Simulation summary

HISS predicts that delafossite PdCoO2 (space group R-3m) (at 7.5 GPa) has an electronic density of states near the Fermi level (within about 0.2 eV) of 0.065 states/eV per atom.
GW (G0W0 from PBEsol) gives FeIn (space group Pm-3m) an electronic density of states near the Fermi level (within about 0.2 eV) of 1.282 states/eV per atom and a spin polarization near the Fermi level of -75.68 %.
DFT-r2SCAN gives W3Mo (space group P4/nmm) (on the lattice of Ta3Mo) (remark: doubtful) an electronic density of states near the Fermi level (within about 0.2 eV) of 0.443 states/eV per atom.
rVV10 gives MoVS2Se2 (space group P3m1) (at 2 GPa) an electronic density of states near the Fermi level (within about 0.2 eV) of 0.290 states/eV per atom, a spin polarization near the Fermi level of -54.02 % and a maximum local spin moment of 0.749 Bohr magnetons.
DFT (LDA) predicts that Sn3SSe2Te3 (space group P3m1) (on the lattice of Pt3SSe2Te3) (remark: doubtful) has an electronic density of states near the Fermi level (within about 0.2 eV) of 0.433 states/eV per atom.
DFT-r2SCAN gives TiRhCuGa (space group F-43m) an electronic density of states near the Fermi level (within about 0.2 eV) of 0.752 states/eV per atom and an average band velocity magnitude at E_F of 3.051 10⁵ m/s.
DFT-HSE06 predicts that Ta4Nb3V (space group P4/mmm) has an electronic density of states near the Fermi level (within about 0.2 eV) of 1.189 states/eV per atom.
MS-PBEl gives Ag3CuNi2Sn2 (space group Amm2) an electronic density of states near the Fermi level (within about 0.2 eV) of 0.459 states/eV per atom.